Simulation summary

Within r²SCAN, hexagonal CrMn6Ge6 (P6/mmm) is found to have a nearest neighbours (Mn–Ge) of 2.51 Å and a nearest neighbours (Cr–Ge) of 2.67 Å. Tl2Mg(SeO3)2 (R-3m) was studied in r²SCAN, where its mean electron mass equals 1.30 m_e. CaV4O6 (P21/m) was studied in r2SCAN+U, where its gap slope with pressure equals -11.9 meV/GPa, its computed gap slope with log volume equals 2.07 eV, its computed least direct gap slope with log volume equals 1.38 eV, its log moment slope with log volume equals 0.32 and its hydrostatic bulk modulus equals 174 GPa. Within r²SCAN, tetragonal Sc2CoIr3Si4 (P-4m2) is found to have a nearest neighbours (Co–Si) of 2.34 Å, a nearest neighbours (Ir–Si) of 2.34 Å and a nearest neighbours (Sc–Si) of 2.98 Å. orthorhombic Sc3IrC4 (Immm) was studied in r²SCAN, where its shear modulus equals 125 GPa, its Young's modulus equals 310 GPa, its Poisson ratio equals 0.24, its density equals 6.69 g/cm³, its hydrostatic bulk modulus equals 196 GPa and its universal anisotropy index equals 0.20. C16H15CdClN2O2S (P-1) was studied in r2SCAN+rVV10, where its nearest neighbours (N–H) equals 1.03 Å, its nearest neighbours (H–C) equals 1.08 Å, its nearest neighbours (N–C) equals 1.17 Å, its nearest neighbours (C–O) equals 1.29 Å, its nearest neighbours (C–C) equals 1.37 Å and its nearest neighbours (C–S) equals 1.63 Å. antiperovskite Sr3SbN was studied in r2SCAN with spin–orbit coupling, where its valence split off energy equals 0.10 eV, its valence spin splitting equals 0.00 meV, its valence spin splitting coefficient α equals 0.00 eV Å, its conduction spin splitting equals 0.00 meV and its conduction spin splitting coefficient α equals 0.00 eV Å. Within r2SCAN+U+rVV10, triclinic C6H18Mn2O16 (P-1) is found to have a hole mass (at 13° from c) of 5.1 m_e and a hole mass (at 15° from the normal to the bc plane) of 37 m_e. Within r²SCAN, tetragonal VCr4Ir5 (P4/mmm) is found to have a resistivity times mean free path along worst axis of 14.5 ×10⁻¹⁶ Ω m². Within r²SCAN, rhombohedral MgPd2Zn2Ga2 (R-3m) is found to have a states at the Fermi level of 0.22 per eV per atom. Within r²SCAN, tetragonal Hf4PtAl (I422) is found to have a reflectance (450 nm) of 49 %, a reflectance (550 nm) of 57 %, a reflectance (633 nm) of 62 % and a reflectance (650 nm) of 62 %. Within r²SCAN, orthorhombic InGa2Sn (Cmcm) is found to have a nearest neighbours (Ga–Ga) of 2.66 Å, a nearest neighbours (Ga–Sn) of 2.92 Å and a nearest neighbours (In–Ga) of 3.10 Å.